Formula, Symmetry, System, Functional, Remark, Result, experimental value
tetragonal Ga3PAsSb, "P-4m2, No. 115", "neutral P_{As}, 24-atom cell, from the pure elements", r²SCAN+D3(BJ), doubtful: it includes the strain energy of another functional's geometry, ΔEf 0.0 eV, -
tetragonal Ga3NP2, "I-4m2, No. 119", -, GGA-PBEsol, -, strong-absorption onset (α = 10 μm⁻¹) 1.930 eV; 589 nm reflectivity 32.72 %; index of refraction n for 589 nm light 3.565; optical constant k at λ = 589 nm 0.598; index of refraction n for 193 nm light 1.702; optical constant k at λ = 193 nm 2.719, -
Sc2Co3Ge, P63/mmc, -, SevenNet-0 (machine-learned potential), -, bulk modulus B0 126 GPa, -
rhombohedral Ag2GaAl4(11-20) surface, "R-3m, No. 166", 6.0 Å film, MS-PBEl, -, E_vac − EF 4.2 eV, -
L12 NbRu3, Pm-3m, "Co substituting for Ru, 16.7% Co", HSE, -, density of states within about 0.4 eV of the Fermi energy 0.799 states/eV per atom, -
InGa5TeSe5, Cm, -, rVV10, -, enthalpy of formation -0.5 eV atom⁻¹, -
In2Ga4Te5Se, -, ultrathin sheet, HSEsol, -, calculated largest eigenvalue gap in the neighborhood of the Fermi level 2.092 eV; calculated ε(lowest unoccupied) − ε(highest occupied) 2.092 eV, -
CdHgS2, -, "(100) surface slab, about 10 Å thick ({110} on the underlying cubic axes)", r²SCAN, -, CBM depth below vacuum 4.7 eV, -
orthorhombic RbKS(110) surface, "Pnma, No. 62", 10.6 Å film, HSE, -, specific surface energy 0.3 J m⁻², -
tetragonal Nb5W3(110) surface, "P4/mmm, No. 123", 4.5 Å film, GGA-PBEsol, -, density of states within about 0.2 eV of the Fermi energy 1.372 states/eV per atom, -
tetragonal gallium monophosphide, "P42/mnm, No. 136", "N_{P}, 1 in 16", HSE, -, calculated largest eigenvalue gap in the neighborhood of the Fermi level 1.742 eV; calculated ε(lowest unoccupied) − ε(highest occupied) 1.742 eV, undoped GaP (F-43m): band gap 2.26 eV (approximate)
orthorhombic SrCaAuZn(010) surface, "Amm2, No. 38", 4.3 Å film, GGA-PBEsol, -, E_vac − EF 2.6 eV, -